Simulation summary

At the r²SCAN+rVV10 level, C14H15NO2S [P-1] shows an elastic constant (C45) of 2.1 GPa, an elastic constant (C46) of -0.6 GPa and an elastic constant (C56) of 2.1 GPa.

According to r²SCAN+U, SrCoRhO6 [P1] has an elastic constant (C11) of 207 GPa, an elastic constant (C12) of 106 GPa, an elastic constant (C13) of 66.7 GPa, an elastic constant (C22) of 212 GPa, an elastic constant (C23) of 69.4 GPa and an elastic constant (C33) of 124 GPa.

At the r²SCAN+rVV10 level, Sr3Rh4Bi4 [I-43m] shows an elastic constant (C11) of 104 GPa, an elastic constant (C12) of 68.6 GPa and an elastic constant (C44) of 26.8 GPa.

According to r²SCAN, LaMgPtAl [C2/m] has an elastic constant (C11) of 88.0 GPa, an elastic constant (C12) of 59.2 GPa, an elastic constant (C13) of 40.7 GPa, an elastic constant (C22) of 125 GPa, an elastic constant (C23) of 67.1 GPa and an elastic constant (C33) of 101 GPa.

According to r²SCAN, SrZn2Al5 [Immm] has an elastic constant (C11) of 77.0 GPa, an elastic constant (C12) of 51.9 GPa, an elastic constant (C13) of 45.5 GPa, an elastic constant (C22) of 156 GPa, an elastic constant (C23) of 35.9 GPa and an elastic constant (C33) of 114 GPa.

At the r²SCAN level, Zr(PO4)F [C2/c] shows an elastic constant (C44) of 16.2 GPa, an elastic constant (C55) of 103 GPa, an elastic constant (C66) of 49.7 GPa, an elastic constant (C15) of -81.1 GPa, an elastic constant (C25) of -3.9 GPa and an elastic constant (C35) of 1.1 GPa.

At the r²SCAN level, BaZn3(CO3)4 [R32] shows an elastic constant (C11) of 183 GPa, an elastic constant (C12) of 127 GPa, an elastic constant (C13) of 77.6 GPa, an elastic constant (C33) of 116 GPa, an elastic constant (C44) of 24.5 GPa and an elastic constant (C14) of 4.9 GPa.

At the r²SCAN level, ordered Mg0.5Hg0.5S [R-3m] (remark: elastically unstable) shows an elastic constant (C11) of 60.0 GPa, an elastic constant (C12) of 25.6 GPa, an elastic constant (C13) of 30.8 GPa, an elastic constant (C33) of 207 GPa, an elastic constant (C44) of -1.5 GPa and an elastic constant (C14) of 5.6 GPa.

According to r²SCAN, Y3Ag4Si4 [Immm] has an elastic constant (C44) of 66.2 GPa, an elastic constant (C55) of 55.3 GPa and an elastic constant (C66) of 77.4 GPa.

According to r²SCAN+rVV10, NiPS [Pbcn] has an elastic constant (C44) of 118 GPa, an elastic constant (C55) of 15.9 GPa and an elastic constant (C66) of 23.0 GPa.

At the r²SCAN+U level, Bi2Co2O7 [Fd-3m] shows an elastic constant (C11) of 335 GPa, an elastic constant (C12) of 129 GPa and an elastic constant (C44) of 99.3 GPa.

At the r²SCAN level, Ca5Ti2N6 [P-1] shows an elastic constant (C45) of -2.6 GPa, an elastic constant (C46) of 4.5 GPa and an elastic constant (C56) of -5.0 GPa.

According to r²SCAN+U, Ti19O30 [P1] has an elastic constant (C45) of 1.8 GPa, an elastic constant (C46) of 6.4 GPa and an elastic constant (C56) of -5.2 GPa.

According to r²SCAN, Y6AsS5 [C2/m] has an elastic constant (C11) of 160 GPa, an elastic constant (C12) of 52.6 GPa, an elastic constant (C13) of 74.0 GPa, an elastic constant (C22) of 161 GPa, an elastic constant (C23) of 74.4 GPa and an elastic constant (C33) of 138 GPa.

At the r²SCAN level, TaP3 [Imm2] shows an elastic constant (C44) of 136 GPa, an elastic constant (C55) of 137 GPa and an elastic constant (C66) of 75.4 GPa.

At the r²SCAN+U level, Sr2V3O9 [Cc] shows an elastic constant (C11) of 175 GPa, an elastic constant (C12) of 54.8 GPa, an elastic constant (C13) of 68.7 GPa, an elastic constant (C22) of 191 GPa, an elastic constant (C23) of 62.7 GPa and an elastic constant (C33) of 104 GPa.

According to r²SCAN+rVV10, Ta2PtTe6 [C2/m] has an elastic constant (C46) of 11.7 GPa.

According to r²SCAN, BaZn2GaSn [I4mm] has an elastic constant (C11) of 89.2 GPa, an elastic constant (C12) of 27.3 GPa, an elastic constant (C13) of 36.2 GPa, an elastic constant (C33) of 79.1 GPa, an elastic constant (C44) of 30.1 GPa and an elastic constant (C66) of 30.3 GPa.

At the r²SCAN+rVV10 level, HgCdAsBr [Pmma] shows an elastic constant (C44) of 6.2 GPa, an elastic constant (C55) of 8.5 GPa and an elastic constant (C66) of 11.1 GPa.

At the r²SCAN level, EuBS3O12 [C2/c] shows an elastic constant (C46) of -7.2 GPa.

According to r²SCAN, Sc2Ti2N3 [C2/m] has an elastic constant (C44) of 152 GPa, an elastic constant (C55) of 130 GPa, an elastic constant (C66) of 141 GPa, an elastic constant (C15) of 46.3 GPa, an elastic constant (C25) of -4.5 GPa and an elastic constant (C35) of 6.6 GPa.

According to r²SCAN, Y2Pd3Ge2 [C2/m] has an elastic constant (C46) of 1.0 GPa.

According to r²SCAN+rVV10, C11H20N2O4 [P-1] has an elastic constant (C24) of -0.1 GPa, an elastic constant (C25) of 0.5 GPa, an elastic constant (C26) of 0.3 GPa, an elastic constant (C34) of -3.1 GPa, an elastic constant (C35) of -1.1 GPa and an elastic constant (C36) of -0.8 GPa.

At the r²SCAN level, HfNiPdPt [Pmmm] shows an elastic constant (C11) of 330 GPa, an elastic constant (C12) of 171 GPa, an elastic constant (C13) of 151 GPa, an elastic constant (C22) of 324 GPa, an elastic constant (C23) of 160 GPa and an elastic constant (C33) of 310 GPa.

At the r²SCAN+rVV10 level, ZrGeTe3Se [Cmc21] shows an elastic constant (C11) of 95.6 GPa, an elastic constant (C12) of 11.9 GPa, an elastic constant (C13) of 15.5 GPa, an elastic constant (C22) of 23.7 GPa, an elastic constant (C23) of 21.2 GPa and an elastic constant (C33) of 65.6 GPa.

According to r²SCAN, Rb2LiAsO4 [Cmc21] has an elastic constant (C11) of 90.1 GPa, an elastic constant (C12) of 21.5 GPa, an elastic constant (C13) of 18.2 GPa, an elastic constant (C22) of 54.5 GPa, an elastic constant (C23) of 28.0 GPa and an elastic constant (C33) of 75.1 GPa.

According to r²SCAN, VWMo3 [Cmcm] has an elastic constant (C11) of 423 GPa, an elastic constant (C12) of 160 GPa, an elastic constant (C13) of 216 GPa, an elastic constant (C22) of 483 GPa, an elastic constant (C23) of 160 GPa and an elastic constant (C33) of 424 GPa.

According to r²SCAN, BaAg2InGa [Imm2] has an elastic constant (C11) of 88.5 GPa, an elastic constant (C12) of 21.6 GPa, an elastic constant (C13) of 43.3 GPa, an elastic constant (C22) of 87.0 GPa, an elastic constant (C23) of 46.6 GPa and an elastic constant (C33) of 71.6 GPa.

According to r²SCAN, Ti4TaNb2 [P-1] has an elastic constant (C11) of 211 GPa, an elastic constant (C12) of 99.6 GPa, an elastic constant (C13) of 93.2 GPa, an elastic constant (C22) of 185 GPa, an elastic constant (C23) of 129 GPa and an elastic constant (C33) of 194 GPa.

According to r²SCAN+rVV10, Y8BTe4S3 [R-3m] has an elastic constant (C11) of 143 GPa, an elastic constant (C12) of 36.0 GPa, an elastic constant (C13) of 53.4 GPa, an elastic constant (C33) of 137 GPa, an elastic constant (C44) of 62.4 GPa and an elastic constant (C14) of -20.0 GPa.

According to r²SCAN, Ni10ZnP3 [P-3m1] has an elastic constant (C11) of 307 GPa, an elastic constant (C12) of 158 GPa, an elastic constant (C13) of 171 GPa, an elastic constant (C33) of 282 GPa, an elastic constant (C44) of 62.9 GPa and an elastic constant (C14) of 4.7 GPa.

At the r²SCAN level, La8CuIn2 [C2/m] shows an elastic constant (C46) of 0.7 GPa.